First-principles data

Compound; Symmetry; System; Method; Result
LaY₂AlO₆; R3, No. 146; -; DFT-r2SCAN; "lattice constant a 5.637 Å; lattice constant c 14.77 Å; density 5.391 g/cm³; mean distance to the nearest neighbour 2.061 Å; mean distance from Y to its 6 nearest neighbours 2.285 Å"
InGaSeTe; -; atomically thin sheet; PBE+D3(BJ); "lattice constant a 4.046 Å; mean distance to the nearest neighbour 2.643 Å; height between the outermost atoms 5.199 Å"
TaSe₂; -; atomically thin sheet, two layers, turned 180°, Se over Se; PBE+D3(BJ); "lattice constant a 3.432 Å; mean distance to the nearest neighbour 2.598 Å; height between the outermost atoms 10.21 Å; spacing of the two layers' centres 6.837 Å"
SnSeTe; -; atomically thin sheet, two layers, parallel, Te over Se; PBE+D3(BJ); "lattice constant a 3.930 Å; mean distance to the nearest neighbour 2.819 Å; height between the outermost atoms 10.54 Å; spacing of the two layers' centres 7.112 Å"
Au2AgIn; Pmm2; -; DFT-PBEsol; "lattice constant a 3.377 Å; lattice constant b 4.566 Å; lattice constant c 4.688 Å; density 14.16 g/cm³; mean distance to the nearest neighbour 2.873 Å; mean distance from Au to its 12 nearest neighbours 2.978 Å"
InGaS₂; -; atomically thin sheet, two layers, turned 180°, S over a hollow; r2SCAN+D3(BJ); "lattice constant a 3.713 Å; mean distance to the nearest neighbour 2.429 Å; height between the outermost atoms 12.87 Å; spacing of the two layers' centres 7.973 Å"
InGa₂AsSb₂; P3m1, No. 156; -; DFT-PBEsol; "lattice constant a 4.322 Å; lattice constant c 10.57 Å; density 5.563 g/cm³; mean distance to the nearest neighbour 2.580 Å; mean distance from As to its 4 nearest neighbours 2.596 Å"
SnS₂; -; atomically thin sheet, two layers, parallel, S over a deeper S; PBE+D3(BJ); "lattice constant a 3.665 Å; mean distance to the nearest neighbour 2.583 Å; height between the outermost atoms 8.771 Å; spacing of the two layers' centres 5.807 Å"